Task: estimate the HSE result for a (10-11)-oriented surface of 57R-SiC in R3m (top layer SiC, then SiC, SiC and Si2C2, from the bulk band edges).
Answer: E_vac − E_VBM 6.18 eV
Experiment gives SiC (phase not stated) an ionisation energy of 6.5 eV (approximate value).

Q: What does HSE give for the (001) surface of SrV3O8 in C2/m (ending in half a plane of Sr over O, from the bulk band edges)?
A: The E_vac − E_VBM is 5.59 eV.

Task: estimate the r2SCAN+rVV10 result for the (110) surface of Ag2In2SeS3 in C2 (ending in Ag over S, from the bulk band edges).
Answer: E_vac − E_VBM 5.64 eV

Task: estimate the HSE result for the (10-11) surface of BaGe7P12 in R-3 (ending in half a plane of Ba over Ge, from the bulk band edges).
Answer: E_vac − E_VBM 4.71 eV

Q: What does r2SCAN+U give for a (011)-oriented surface of beta-VO5S in Pnma (top layer a half layer of O, then S, a half layer of O and 2 O, from the bulk band edges)?
A: The E_vac − E_VBM is 8.80 eV.

Task: estimate the r²SCAN result for a (100)-oriented surface of Gd2OSe2 in Pnma (top layer Se, then Gd, from the bulk band edges).
Answer: E_vac − E_VBM 5.20 eV

Q: What does r²SCAN give for a (10-2)-oriented surface of monoclinic PrSc3B4O12 (top layer a half layer of B4O12, then PrSc3, from the bulk band edges) (remark: 4f levels left out)?
A: The E_vac − E_VBM is 7.71 eV.

Task: estimate the r2SCAN+U result for a (11-20)-oriented surface of NbFeMg2O6 in R3 (top layer O, then O, O and Mg2FeNb, from the bulk band edges).
Answer: E_vac − E_VBM 7.18 eV

Q: What does HSE give for the (110) surface of Ga2SeS2 in I41md (ending in Ga over half a plane of S and Se, from the bulk band edges)?
A: The E_vac − E_VBM is 6.45 eV.

Task: estimate the HSE result for a (102)-oriented surface of GdBa2Cl7 in P21/c (top layer 2 Cl, then Cl, from the bulk band edges).
Answer: E_vac − E_VBM 8.25 eV

Task: estimate the r²SCAN result for a (101)-oriented surface of Al2IrRhFe2Ti2 in P-4m2 (top layer 2 Ti, then RhIr, from the bulk band edges).
Answer: E_vac − E_VBM 3.21 eV

Q: What does HSE give for a (100)-oriented surface of LaSe2 in P21/c (top layer Se, then La, from the bulk band edges)?
A: The E_vac − E_VBM is 5.43 eV.

Q: What does r2SCAN+rVV10 give for a (100)-oriented surface of Hg2MgTe3 in Cmc21 (top layer HgTe, then MgTe, from the bulk band edges)?
A: The E_vac − E_VBM is 5.43 eV.

Task: estimate the r2SCAN+U result for a (001)-oriented surface of MnSiO3 in Pbcn (top layer O, then SiO, from the bulk band edges).
Answer: E_vac − E_VBM 6.31 eV

Task: estimate the HSE result for a (010)-oriented surface of Sn2Pt2VSc in Pmn21 (top layer VPtSn, then Pt, from the bulk band edges).
Answer: E_vac − E_VBM 4.48 eV

Q: What does r2SCAN+U give for a (010)-oriented surface of double perovskite MnNiBi2O6 in P21/c (top layer O, then O, from the bulk band edges)?
A: The E_vac − E_VBM is 5.77 eV.